H-terminated Ge(001)-(2×1), reaction SiHCl3(g) + H* → SiHCl2* + HCl(g) (exchange with a surface group; the two bonds swap partners) at a surface Ge atom, 2.56 nm² cell
functional: r2SCAN+rVV10
length of the new Si-Ge bond in the product: 2.37 Å